Calculated properties

Compound  Symmetry  System  Functional  Remark  Result
perovskite SrHfS3  Pnma  (100) surface, 7.0 Å film  DFT-HSE06  -  specific surface energy 0.57 J m⁻²
Co$_3$Pd  #187  -  DFT-r2SCAN  -  density of electronic states g(E) within roughly 0.4 eV on either side of the Fermi level 0.784 states/eV per atom; spin polarization ratio near the Fermi energy -66.61 %; highest spin moment of any atom 1.934 Bohr magnetons
H$_4$MnSOCl$_2$  #5  -  r2SCAN+D3(BJ)  -  highest spin moment of any atom 4.533 Bohr magnetons
MnCo2PdNi4  P-4m2  -  PET-OMat-S (machine-learned potential)  -  volume per atom 11.6 A^3/atom
ordered SrSe$_{0.25}$Te$_{0.75}$  #65  -  DFT-PBEsol  -  hole effective mass m$_h$* harmonically averaged over directions 0.363 m0; polycrystalline shear modulus in the Voigt-Reuss-Hill approximation 23.28 GPa; Hill-averaged Young's modulus 57.89 GPa; ν$_{VRH}$ 0.243; longitudinal sound velocity v$_l$ (polycrystalline) 3.752 km s⁻¹; shear sound speed (polycrystalline) 2.186 km s⁻¹
Lu$_2$HfIn$_5$  #65  -  DFT-r2SCAN  -  density of electronic states g(E) within roughly 0.4 eV on either side of the Fermi level 0.577 states/eV per atom; formation energy referenced to the Cmmm phases of Lu$_3$In$_5$ and Hf$_3$In$_5$ 17.00 meV atom⁻¹
Ba$_4$Zn$_2$In  #166  (11$\bar{2}$0) slab, 8.6 Å film  HISS  -  work function φ 2.51 eV
TiW$_2$Mn  #129  -  DFT-r2SCAN  -  volume per atom 14.6 A^3/atom
MgZn3Sn2O8  Imm2  Ga substituting for Zn (6-fold site), 1 in 6  DFT-HSE06  -  calculated widest gap in the density of states around E$_F$ 2.511 eV; calculated occupied-unoccupied gap 0.000 eV
SrIrIn$_2$  -  (001) film, about 8 Å thick, with Ga for the outermost In  DFT (LDA)  doubtful  work function φ 3.75 eV
HfCr$_3$Zn$_2$N$_2$  #8  -  MACE-MPA-0 (machine-learned potential)  -  volume per atom 12.1 A^3/atom
Ti2MnTe6  -  neutral Te vacancy (next to 1 Mn and 2 Ti) in a sheet, 27-atom cell  DFT-r2SCAN  doubtful  work function φ 4.68 eV
HfRhPtZn  I-4m2  -  DFT-r2SCAN  -  density of electronic states g(E) within roughly 0.4 eV on either side of the Fermi level 0.279 states/eV per atom
L10 TaIr  -  neutral Ta-on-Ir antisite, 32-atom cell, Ta-rich  PET-MAD-S 1.6 (machine-learned potential)  -  E$_{form}$ 1.00 eV
ScZrN$_2$  #166  -  DFT-PBEsol  -  Debye temperature (elastic) 790.6 K
AgInS$_2$  #160  neutral In vacancy, 28-atom cell, from the pure elements  TM  doubtful: it includes the strain energy of another functional's geometry  E$_{form}$ 3.92 eV